{"compound": "Bi3In5S12", "space_group": "C2/m", "method": "r²SCAN", "C11 [GPa]": 60.8, "C12 [GPa]": 24.5, "C13 [GPa]": 29.4, "C22 [GPa]": 107, "C23 [GPa]": 34.8, "C33 [GPa]": 82.1}
{"compound": "Ba2Cu2AmNbO8", "space_group": "P4/mmm", "method": "r2SCAN+U", "5p-projected electron count per Ba site in the occupied bands": 5.9, "centre of gravity of the occupied Ba 5p states with respect to the top of the valence band [eV]": -12.35, "3d-projected electron count per Cu site in the occupied bands": 9.3, "centre of gravity of the occupied Cu 3d states with respect to the top of the valence band [eV]": -4.50, "6d-projected electron count per Am site in the occupied bands": 1.2, "centre of gravity of the occupied Am 6d states with respect to the top of the valence band [eV]": -4.35}
{"compound": "C1 Hg1 Th3", "space_group": "#221", "method": "r²SCAN", "ε1 at 633 nm": -4.6, "ε2 at 633 nm": 25}
{"compound": "Cu1 Se3 Sn1 Y1", "space_group": "#11", "method": "r²SCAN", "energy above the convex hull [meV/atom]": 57, "cohesive energy [eV per atom]": 4.20, "ρ [g/cm^3]": 5.71, "DFT+SOC formation energy [eV per atom]": -1.056}
{"compound": "H8 K2 N4 Zn1", "space_group": "#2", "method": "r²SCAN", "effective hole mass at 11 degrees from the direction perpendicular to the a–c plane [m_0]": 0.81, "hole eff. mass (17° from [10−1]) [m_0]": 4.9, "hole eff. mass (13° from [101]) [m_0]": 15}
{"compound": "Ba3 Pd9 Sn2", "space_group": "#71", "method": "r²SCAN", "average atomic basin volume of barium from Bader analysis [Å3]": 27.3, "average atomic basin volume of palladium from Bader analysis [Å3]": 22.0, "average atomic basin volume of tin from Bader analysis [Å3]": 22.0}
{"compound": "orthorhombic AgInS2", "method": "r²SCAN", "4d-projected electron count per Ag site in the occupied bands": 9.8, "centre of gravity of the occupied Ag 4d states with respect to the top of the valence band [eV]": -2.77, "5s-projected electron count per In site in the occupied bands": 0.9, "centre of gravity of the occupied In 5s states with respect to the top of the valence band [eV]": -6.65, "5p-projected electron count per In site in the occupied bands": 1.5, "3p-projected electron count per S site in the occupied bands": 4.8}
{"compound": "VOF3", "space_group": "Pm", "method": "r2SCAN+rVV10", "intralayer electron effective mass [m_0]": 7.1, "DOS effective mass md* of the conduction band [m_0]": 15, "NC (300 K) [cm^-3]": 1.5e+21, "energy offset of the second conduction band from the first [eV]": 0.07, "effective mass (holes) [m_0]": 4.4, "hole effective mass parallel to the layers [m_0]": 3.9}